Computed values

| formula | space group | system | functional | result |
|---|---|---|---|---|
| Ni2 Sc2 Sn1 (110) | P4/mbm, No. 127 | terminated by half a layer of Sn over Sc | DFT-r2SCAN | outer atoms move out from slab middle (Sn) -0.05 Å |
| Cl1 In1 S4 Sb2 (20-1) | C2/m, No. 12 | terminated by half a layer of S over Sb2Cl | r²SCAN+rVV10 | outer atoms move out from slab middle (S) -0.07 Å |
| B19 TiPd (100) | - | terminated by TiPd over TiPd | DFT-r2SCAN | outer atoms move out from slab middle (Ti) -0.13 Å; outer atoms move out from slab middle (Pd) 0.01 Å |
| Ta9NbO25 | I-4 | (100) surface, ending in half a plane of O over TaO | DFT-r2SCAN | outer atoms move out from slab middle (O) -0.11 Å |
| Cs2TeO4 | Pnma | (001) surface, ending in O over CsTeO | DFT-r2SCAN | outer atoms move out from slab middle (O) -0.64 Å |
| S2 Sc3 Se1 (010) | Immm, No. 71 | terminated by S2 Sc3 Se1 over S2 Sc3 Se1 | DFT-r2SCAN | outer atoms move out from slab middle (Se) 0.32 Å; outer atoms move out from slab middle (S) 0.14 Å |
| Pb1 S4 Yb2 (110) | Pnma, No. 62 | terminated by half a layer of S over YbS, YbS, Pb2S2, YbS, YbS and 2 S | r²SCAN+rVV10 | outer atoms move out from slab middle (S) -0.27 Å |
| Ca2 O6 Sc1 W1 (010) | P21/c, No. 14 | terminated by O over O and Ca | r²SCAN+U | outer atoms move out from slab middle (O) -0.26 Å |
| Mn2 Nd1 Si2 (103) | I4/mmm, No. 139 | terminated by Mn over Si | DFT-r2SCAN | outer atoms move out from slab middle (Mn) -0.15 Å |
| Sc3NiC4 | Immm | (112) surface, ending in C over Sc | DFT-r2SCAN | outer atoms move out from slab middle (C) -0.36 Å |
| Ba1 Ca1 Ge2 Zn2 (0001) | P-3m1, No. 164 | terminated by half a layer of Ba over Ge | DFT-r2SCAN | outer atoms move out from slab middle (Ba) -0.36 Å |
| CoB (cobalt monoboride) | Pnma, No. 62 | (210) surface, terminated by B over Co | DFT-r2SCAN | outer atoms move out from slab middle (B) -0.09 Å |
| Rh1 Zn1 Zr1 (130) | Cmcm, No. 63 | terminated by Rh over Zr | DFT-r2SCAN | outer atoms move out from slab middle (Rh) -0.25 Å |
| AgHg2GaS4 | I-42m | (110) surface, ending in half a plane of Hg over S | DFT-r2SCAN | outer atoms move out from slab middle (Hg) -0.89 Å |
| Heusler Ni2MnSn (100) | - | terminated by half a layer of Ni over MnSn | DFT-r2SCAN | outer atoms move out from slab middle (Ni) -0.37 Å |
| Ca1 Co1 F7 Sr1 (100) | Pnma, No. 62 | terminated by F over CaF4 | r²SCAN+U | outer atoms move out from slab middle (F) -0.13 Å |